Simulation summary

At the r²SCAN+rVV10 level, Ag1 Ni2 V1 [P4/mmm, No. 123] shows a heat of formation of 0.05 eV/atom.